First-principles data

| Compound | Symmetry | Functional | Result |
|---|---|---|---|
| Cs3KAu3 | C2/m, #12 | DFT-r2SCAN | avg. Bader charge (Cs) 0.68 e; avg. Bader charge (K) 0.71 e; avg. Bader charge (Au) -0.89 e |
| La2MnVS6 | P21/c, #14 | DFT-r2SCAN | avg. Bader charge (La) 1.95 e; avg. Bader charge (Mn) 1.33 e; avg. Bader charge (V) 1.57 e; avg. Bader charge (S) -1.13 e |
| Tm2Te5 | Cmcm, #63 | r2SCAN+rVV10 | avg. Bader charge (Tm) 1.76 e; avg. Bader charge (Te) -0.70 e |
| C12H12BrIO2 | P-1, #2 | r2SCAN+rVV10 | avg. Bader charge (C) 0.13 e; avg. Bader charge (H) 0.07 e; avg. Bader charge (O) -1.19 e; avg. Bader charge (I) 0.05 e; avg. Bader charge (Br) -0.08 e |
| HfRh2Sn2 | Pmmn, #59 | DFT-r2SCAN | avg. Bader charge (Hf) 1.71 e; avg. Bader charge (Rh) -1.16 e; avg. Bader charge (Sn) 0.31 e |
| PdAl4Si | I41/amd | DFT-r2SCAN | avg. Bader charge (Pd) -3.88 e; avg. Bader charge (Al) 1.69 e; avg. Bader charge (Si) -2.89 e |
| Zr6P2N | C2/m | DFT-r2SCAN | avg. Bader charge (Zr) 0.99 e; avg. Bader charge (P) -2.00 e; avg. Bader charge (N) -1.92 e |
| Ba2ZrSeS3 | Immm, #71 | r2SCAN+rVV10 | avg. Bader charge (Ba) 1.52 e; avg. Bader charge (Zr) 2.16 e; avg. Bader charge (Se) -1.22 e; avg. Bader charge (S) -1.33 e |
| MgGeSe3 | P21/m, #11 | r2SCAN+rVV10 | avg. Bader charge (Mg) 1.67 e; avg. Bader charge (Ge) 1.04 e; avg. Bader charge (Se) -0.90 e |
| Co2C | Pnnm, #58 | DFT-r2SCAN | avg. Bader charge (Co) 0.52 e; avg. Bader charge (C) -1.03 e |
| Ti2CrCu | P4/mmm | DFT-r2SCAN | avg. Bader charge (Ti) 1.08 e; avg. Bader charge (Cr) -0.96 e; avg. Bader charge (Cu) -1.21 e |
| KTl2BiBr6 | R3 | r2SCAN+rVV10 | avg. Bader charge (K) 0.84 e; avg. Bader charge (Tl) 0.71 e; avg. Bader charge (Bi) 1.55 e; avg. Bader charge (Br) -0.64 e |
| Ga3Sn5 | P4/mmm, #123 | DFT-r2SCAN | avg. Bader charge (Ga) -0.04 e; avg. Bader charge (Sn) 0.02 e |
| Sc11Mg13 | Cmmm, #65 | DFT-r2SCAN | avg. Bader charge (Sc) 0.88 e; avg. Bader charge (Mg) -0.75 e |
| Ti4AuIn | Cmmm, #65 | DFT-r2SCAN | avg. Bader charge (Au) -1.61 e; avg. Bader charge (In) -0.30 e |
| Sc2PdSn | P21/m, #11 | DFT-r2SCAN | avg. Bader charge (Sc) 1.54 e; avg. Bader charge (Pd) -1.78 e; avg. Bader charge (Sn) -1.29 e |
| NaAuSn | Pnma, #62 | DFT-r2SCAN | avg. Bader charge (Na) 0.82 e; avg. Bader charge (Au) -1.11 e; avg. Bader charge (Sn) 0.29 e |
| RbGaPaBr6 | P-31c, #163 | r2SCAN+rVV10 | avg. Bader charge (Rb) 0.86 e; avg. Bader charge (Ga) 0.70 e; avg. Bader charge (Pa) 2.32 e; avg. Bader charge (Br) -0.65 e |
| NbS3 | P21/c | r2SCAN+rVV10 | avg. Bader charge (Nb) 1.75 e; avg. Bader charge (S) -0.58 e |
| Na3MoF7 | Cm, #8 | r2SCAN+U | avg. Bader charge (Na) 0.91 e; avg. Bader charge (Mo) 2.61 e; avg. Bader charge (F) -0.76 e |
| YAgGa3 | I-4m2, #119 | DFT-r2SCAN | avg. Bader charge (Y) 1.67 e; avg. Bader charge (Ag) -0.58 e; avg. Bader charge (Ga) -0.36 e |
| SrGdCoO4 | I4mm | r2SCAN+U | avg. Bader charge (Sr) 1.58 e; avg. Bader charge (Gd) 2.13 e; avg. Bader charge (Co) 1.52 e; avg. Bader charge (O) -1.31 e |
| Li4CuMn3(PO4)4 | Pm, #6 | r2SCAN+U | avg. Bader charge (Li) 0.91 e; avg. Bader charge (Cu) 1.30 e; avg. Bader charge (Mn) 1.60 e; avg. Bader charge (P) 3.86 e; avg. Bader charge (O) -1.57 e |
| Ba8AgAs5 | I-4, #82 | r2SCAN+rVV10 | avg. Bader charge (Ba) 1.25 e; avg. Bader charge (Ag) -0.85 e; avg. Bader charge (As) -1.84 e |